Calculated properties

[DFT-PBE] In2VI4 [Pbam]: volume = 40.0 Å³ per atom
[DFT-r2SCAN] potassium hexafluoroprotactinate(V) (KPaF6) [Fm-3m]: volume = 26.7 Å³ per atom
[DFT-r2SCAN] Mo2MnB2 [P4/mbm]: volume = 10.7 Å³ per atom
[DFT-PBEsol] LaAuAl [Pnma]: volume = 22.2 Å³ per atom